DFT results

the orthorhombic GdIrMg2 (041) surface in Cmcm was studied in r2SCAN meta-GGA, where its E_surf equals 1.1 J m⁻².